First-principles data

crystal	space group	functional	density of states within about 0.2 eV of the Fermi level [states/eV per atom]	mean Fermi velocity [10⁵ m/s]
orthorhombic Nb2W	Fmmm	DFT (PBEsol)	0.897	5.730